Simulation summary

* AgMgCl3 (Cmcm): r²SCAN net spin moment 0.00 μB per atom